DFT results

[harmonic transition-state theory on RPBE//rev-vdW-DF2] surface reaction NH(ads) → H(ads) + N(ads) on W(110): decadic logarithm of the forward rate coefficient in s⁻¹ at 200 °C = 1.7, decadic logarithm of the forward rate coefficient in s⁻¹ at 300 °C = 3.7, decadic logarithm of the forward rate coefficient in s⁻¹ at 400 °C = 5.2, log10 k_b (s⁻¹ per site, unit coverages) at 300 °C = 0.6
[harmonic transition-state theory on RPBE//rev-vdW-DF2] elementary step Ti(NH2)Cl2* → TiCl2* + NH2* on TiN(100) with mixed N/Ti termination: decadic logarithm of the forward rate coefficient in s⁻¹ at 200 °C = -1.4, decadic logarithm of the forward rate coefficient in s⁻¹ at 300 °C = 1.0, decadic logarithm of the forward rate coefficient in s⁻¹ at 400 °C = 2.8, log10 k_b (s⁻¹ per site, unit coverages) at 300 °C = 9.0
[harmonic transition-state theory on r2SCAN+rVV10//rev-vdW-DF2] the reaction cyclo[C(CHCH)CCCHCH]* → cyclo[C(CHC)CCCHCH]* + H* on Ru(10-15) (remark: the same calculation in rev-vdW-DF2 missed its lab check on barriers): decadic logarithm of the forward rate coefficient in s⁻¹ at 200 °C = 8.5, decadic logarithm of the forward rate coefficient in s⁻¹ at 300 °C = 9.4, decadic logarithm of the forward rate coefficient in s⁻¹ at 400 °C = 10.0, log10 k_b (s⁻¹ per site, unit coverages) at 300 °C = 6.3
[harmonic transition-state theory on rev-vdW-DF2] bond scission of adsorbed CH3C(CH2)OH that gives CH3C(CH)OH* and H* on molybdenum (110) (remark: this method missed its lab check on barriers): decadic logarithm of the forward rate coefficient in s⁻¹ at 200 °C = 10.3, decadic logarithm of the forward rate coefficient in s⁻¹ at 300 °C = 10.9, decadic logarithm of the forward rate coefficient in s⁻¹ at 400 °C = 11.3, log10 k_b (s⁻¹ per site, unit coverages) at 300 °C = 4.8, log10 of the reactive sticking probability at 300 °C = 0.0
[harmonic transition-state theory on optB88-vdW//rev-vdW-DF2] WF6(a) → WF5(a) + F(a) on the Si-terminated (112) face of the tetragonal polymorph of WSi2 (remark: the same calculation in rev-vdW-DF2 missed its lab check on barriers; the saddle is mainly another motion than the bond's breaking): decadic logarithm of the forward rate coefficient in s⁻¹ at 200 °C = 10.4, decadic logarithm of the forward rate coefficient in s⁻¹ at 300 °C = 10.6, decadic logarithm of the forward rate coefficient in s⁻¹ at 400 °C = 10.8, log10 k_b (s⁻¹ per site, unit coverages) at 300 °C = 0.6, log10 of the reactive sticking probability at 300 °C = 0.0
[harmonic transition-state theory on RPBE//rev-vdW-DF2] H2O_ads + O_ads → 2 OH_ads on the (111) surface of copper (remark: a lower minimum lies just before the saddle): base-10 logarithm of the per-site forward rate constant in s⁻¹ at 200 °C and unit coverages = 11.7, base-10 logarithm of the per-site forward rate constant in s⁻¹ at 300 °C and unit coverages = 11.7, base-10 logarithm of the per-site forward rate constant in s⁻¹ at 400 °C and unit coverages = 11.6
[harmonic transition-state theory on RPBE//rev-vdW-DF2] CH3CH(ads) → CH2CH(ads) + H(ads) on Al-terminated RuAl(100): decadic logarithm of the forward rate coefficient in s⁻¹ at 200 °C = 3.8, decadic logarithm of the forward rate coefficient in s⁻¹ at 300 °C = 5.4, decadic logarithm of the forward rate coefficient in s⁻¹ at 400 °C = 6.5, log10 k_b (s⁻¹ per site, unit coverages) at 300 °C = 4.6
[harmonic transition-state theory on r2SCAN+rVV10//rev-vdW-DF2] reaction H2* → 2 H* on Si/Ti-terminated C54-TiSi2(131) (axes a < b < c) (remark: the same calculation in rev-vdW-DF2 missed its lab check on barriers): decadic logarithm of the forward rate coefficient in s⁻¹ at 200 °C = 8.2, decadic logarithm of the forward rate coefficient in s⁻¹ at 300 °C = 8.8, decadic logarithm of the forward rate coefficient in s⁻¹ at 400 °C = 9.2, log10 k_b (s⁻¹ per site, unit coverages) at 300 °C = 8.9, log10 of the reactive sticking probability at 300 °C = -1.8
[harmonic transition-state theory on r2SCAN+rVV10//rev-vdW-DF2] SiFN(CH3)2* → SiN(CH3)2* + F* on Co/Si-terminated CoSi(100) (remark: the same calculation in rev-vdW-DF2 missed its lab check on barriers; the slab's lower magnetic state isn't used): decadic logarithm of the forward rate coefficient in s⁻¹ at 200 °C = 3.7, decadic logarithm of the forward rate coefficient in s⁻¹ at 300 °C = 5.3, decadic logarithm of the forward rate coefficient in s⁻¹ at 400 °C = 6.4, log10 k_b (s⁻¹ per site, unit coverages) at 300 °C = 11.7
[harmonic transition-state theory on r2SCAN+rVV10//rev-vdW-DF2] elementary step CH2NH* → CH2* + NH* on Al3Sc(111) with mixed Al/Sc termination (remark: the same calculation in rev-vdW-DF2 missed its lab check on barriers): decadic logarithm of the forward rate coefficient in s⁻¹ at 200 °C = 2.5, decadic logarithm of the forward rate coefficient in s⁻¹ at 300 °C = 4.4, decadic logarithm of the forward rate coefficient in s⁻¹ at 400 °C = 5.8, log10 k_b (s⁻¹ per site, unit coverages) at 300 °C = -6.8, log10 of the reactive sticking probability at 300 °C = 0.0
[harmonic transition-state theory on rev-vdW-DF2] *Mo(OH)N + *H → *MoN + *H2O over Mo/N-terminated β-phase Mo2N(001) (remark: this method missed its lab check on barriers; the program warned about an electronic state; the saddle is only one stage's, and another may be higher; DFT didn't follow the whole path): base-10 logarithm of the per-site forward rate constant in s⁻¹ at 200 °C and unit coverages = -12.0, base-10 logarithm of the per-site forward rate constant in s⁻¹ at 300 °C and unit coverages = -7.5, base-10 logarithm of the per-site forward rate constant in s⁻¹ at 400 °C and unit coverages = -4.4, log10 k_b (s⁻¹ per site, unit coverages) at 300 °C = 7.2
[harmonic transition-state theory on optB88-vdW//rev-vdW-DF2] the reaction CH3C(CH3)NH2* → CH3C(CH3)NH* + H* on Rh(111) (remark: the same calculation in rev-vdW-DF2 missed its lab check on barriers): decadic logarithm of the forward rate coefficient in s⁻¹ at 200 °C = 1.0, decadic logarithm of the forward rate coefficient in s⁻¹ at 300 °C = 3.1, decadic logarithm of the forward rate coefficient in s⁻¹ at 400 °C = 4.6, log10 k_b (s⁻¹ per site, unit coverages) at 300 °C = 2.0
[harmonic transition-state theory on rev-vdW-DF2] the reaction CH3C(CH2)CH3* → CH3C(CH)CH3* + H* on Al/Co-terminated CoAl(110) (remark: this method missed its lab check on barriers): decadic logarithm of the forward rate coefficient in s⁻¹ at 200 °C = 10.8, decadic logarithm of the forward rate coefficient in s⁻¹ at 300 °C = 11.3, decadic logarithm of the forward rate coefficient in s⁻¹ at 400 °C = 11.6, log10 k_b (s⁻¹ per site, unit coverages) at 300 °C = 8.4, log10 of the reactive sticking probability at 300 °C = 0.0
[harmonic transition-state theory on rev-vdW-DF2] reaction Ir(MeCp)* + O* → Ir* + cyclo[C(CH3)(O)CHCHCHCH]* on Ir(111) (remark: this method missed its lab check on barriers; the saddle is only one stage's, and another may be higher; a much lower path may exist; DFT didn't follow the whole path): base-10 logarithm of the per-site forward rate constant in s⁻¹ at 200 °C and unit coverages = -8.9, base-10 logarithm of the per-site forward rate constant in s⁻¹ at 300 °C and unit coverages = -5.3, base-10 logarithm of the per-site forward rate constant in s⁻¹ at 400 °C and unit coverages = -2.8, log10 k_b (s⁻¹ per site, unit coverages) at 300 °C = 6.2
[harmonic transition-state theory on r2SCAN+rVV10//rev-vdW-DF2] CH3CH2CH2CH3* → CH3CH2CH2CH2* + H* on Al/Ir-terminated IrAl(110) (remark: the same calculation in rev-vdW-DF2 missed its lab check on barriers): decadic logarithm of the forward rate coefficient in s⁻¹ at 200 °C = 7.3, decadic logarithm of the forward rate coefficient in s⁻¹ at 300 °C = 8.1, decadic logarithm of the forward rate coefficient in s⁻¹ at 400 °C = 8.7, log10 k_b (s⁻¹ per site, unit coverages) at 300 °C = 5.9, log10 of the reactive sticking probability at 300 °C = -3.3
[harmonic transition-state theory on r2SCAN+rVV10//rev-vdW-DF2] CH2CHCH(ads) → CHCHCH(ads) + H(ads) on Si-terminated PtSi(011) (axes b < a < c) (remark: the same calculation in rev-vdW-DF2 missed its lab check on barriers; the barrier may be too low, as DFT didn't follow the whole path): decadic logarithm of the forward rate coefficient in s⁻¹ at 200 °C = -3.4, decadic logarithm of the forward rate coefficient in s⁻¹ at 300 °C = -0.5, decadic logarithm of the forward rate coefficient in s⁻¹ at 400 °C = 1.5, log10 k_b (s⁻¹ per site, unit coverages) at 300 °C = 0.9